{"compound": "palladium platinum sulfide (PdPtS2)", "space_group": "Pmmm, No. 47", "method": "DFT (r2SCAN)", "shear modulus [GPa]": 28, "Young's modulus [GPa]": 78}
{"compound": "Al1 B1 Mg2 O5", "space_group": "P2/m, No. 10", "method": "DFT (r2SCAN)", "net magnetic moment [μB per atom]": 0.00}
{"compound": "diarsenic trisulfide (As2S3)", "space_group": "P6_3, No. 173", "method": "rev-vdW-DF2", "net magnetic moment [μB per atom]": 0.00}
{"compound": "Cl20 F1 Ge1 Nb9 O9", "space_group": "Cm, No. 8", "method": "DFT (r2SCAN)", "formation energy [eV per atom]": -2.00}
{"compound": "indium(II) sulfide (InS)", "space_group": "C2/c, No. 15", "method": "DFT (r2SCAN)", "net magnetic moment [μB per atom]": 0.00}
{"compound": "K6LiCoTa4O12F6", "space_group": "P-3m1", "method": "r2SCAN+rVV10", "bulk modulus [GPa]": 117}
{"compound": "scandium titanium carbide (ScTi3C3)", "space_group": "Pm-3m, No. 221", "method": "DFT (r2SCAN)", "net magnetic moment [μB per atom]": 0.00}
{"compound": "thorium vanadium nitride (ThVN3)", "space_group": "R3c, No. 161", "system": "temperature: 300", "method": "hybrid DFT (HSE06)", "lattice thermal conductivity along c at 300 K by the Boltzmann equation in HSE06 [W/(m K)]": 4.54}
{"compound": "sodium lithium thallium antimonide (NaLiTlSb)", "space_group": "P4/nmm, No. 129", "system": "temperature: 300, bands: hse06, doping: 19", "method": "Boltzmann transport at a constant relaxation time (r2SCAN's bands fitted to HSE06's, with spin-orbit coupling)", "Seebeck coefficient with 10¹⁹ electrons per cm³ at 300 K from the bands alone [μV/K]": -171, "conductivity mass with 10¹⁹ electrons per cm³ at 300 K [mₑ]": 0.15, "complexity factor with 10¹⁹ electrons per cm³ at 300 K": 3.5, "peak power factor with electrons at 300 K for 10 fs [μW/(cm K²)]": 5.8, "peak power factor with electrons at 300 K for 10 fs along the best axis [μW/(cm K²)]": 14.8, "ratio of the best axis's peak power factor with electrons at 300 K to the worst axis's at that doping": 3.2}
{"compound": "Al3 Ge1 N5 Zn1", "space_group": "P2_1, No. 4", "method": "DFT (r2SCAN)", "remark": "without LO-TO splitting", "highest zone-center phonon frequency [cm⁻¹]": 866}
{"compound": "K2AgAu2", "space_group": "Immm", "method": "r2SCAN+rVV10, from the optical spectrum", "plasma energy of the free electrons [eV]": 4.57}
{"compound": "Bi1 Po1 Sb1", "space_group": "P3m1, No. 156", "method": "r2SCAN+rVV10", "formation energy [eV per atom]": -0.08}
{"compound": "intermetallic Nb9Bi", "space_group": "P4/mmm, No. 123", "system": "spin-orbit: if heavy", "method": "Eliashberg theory (on r2SCAN's linear response, with PBEsol's spin-orbit correction)", "superconducting temperature by isotropic Eliashberg theory [K]": 8.2, "superconducting temperature by anisotropic Eliashberg theory in r2SCAN, with any correction for spin-orbit coupling [K]": 8.4, "electron-phonon coupling λ": 0.94, "logarithmic mean energy of the phonons that couple in r2SCAN, with any correction for spin-orbit coupling [meV]": 13.2, "Sommerfeld coefficient γ in r2SCAN, with any correction for spin-orbit coupling [mJ/(mol K²)]": 42.81, "London penetration depth without defects in r2SCAN, with any correction for spin-orbit coupling [nm]": 60}
{"compound": "intermetallic HfNb3", "space_group": "Fm-3m, No. 225", "method": "DFT (r2SCAN)", "net magnetic moment [μB per atom]": 0.00}
{"compound": "Ba1 Ge1 O9 Sr2 Ti2", "space_group": "P4/mmm, No. 123", "method": "hybrid DFT (HSE06)", "calculated band gap [eV]": 3.30}
{"compound": "lithium rhodium hydride (Li4RhH5)", "space_group": "I4/m, No. 87", "method": "DFT (r2SCAN)", "density [g/cm³]": 2.84, "energy above competing phases [meV/atom]": 23, "cohesive energy [eV/atom]": 2.80, "states at Fermi level [per eV per atom]": 0.14, "measured": "Li4RhH5 (orthorhombic, Cmcm): density 2.895 g/cm³ (single crystal, X-ray density from unit cell, single-crystal X-ray diffraction)"}
{"compound": "ruthenium zirconium silicide (Ru2ZrSi)", "space_group": "Fm-3m, No. 225", "method": "DFT (r2SCAN)", "density [g/cm³]": 9.06, "energy above competing phases [meV/atom]": -1, "cohesive energy [eV/atom]": 6.53}
{"compound": "BeB2O4", "space_group": "R-3", "method": "DFT (r2SCAN)", "volume [Å³ per atom]": 7.1}
{"compound": "P1 Rh1 S1", "space_group": "Pbca, No. 61", "method": "r2SCAN+rVV10", "density [g/cm³]": 6.03, "energy above competing phases [meV/atom]": 32, "cohesive energy [eV/atom]": 5.01, "measured": "P1 Rh1 S1 (pyrite type): density 6.14 g/cm³ (298 K, X-ray density)"}
{"compound": "intermetallic V3Mo2Tc3", "space_group": "Pmmm, No. 47", "method": "revTPSS", "calculated band gap [eV]": 0.00}
{"compound": "LiNiCr(PO4)2", "space_group": "Cm", "system": "temperature: 300", "method": "r2SCAN+U", "remark": "without scattering by spins", "lattice thermal conductivity in its best direction at 300 K by the Boltzmann equation in r2SCAN+U [W/(m K)]": 11.11, "mean lattice thermal conductivity with one isotope of each element at 300 K by the Boltzmann equation in r2SCAN+U [W/(m K)]": 9.72, "lattice thermal conductivity along a at 300 K by the Boltzmann equation in r2SCAN+U [W/(m K)]": 10.71, "lattice thermal conductivity along b at 300 K by the Boltzmann equation in r2SCAN+U [W/(m K)]": 10.78, "lattice thermal conductivity along c at 300 K by the Boltzmann equation in r2SCAN+U [W/(m K)]": 7.37}
{"compound": "scandium orthotantalate (ScTaO4)", "space_group": "I4_1md, No. 109", "method": "DD-RSH-CAM with spin-orbit coupling", "calculated excess of the least direct gap over the band gap by DD-RSH-CAM [eV]": 0.28}
{"compound": "Mg7ZnO8", "space_group": "Fm-3m", "method": "hybrid DFT (HSE06)", "formation energy [eV per atom]": -2.63}
{"compound": "Ba2 Hf1 La2 Mg3 Nd2 O18 Ta2", "space_group": "P2_1/c, No. 14", "method": "DFT (r2SCAN)", "density [g/cm³]": 7.39, "energy above competing phases [meV/atom]": 18}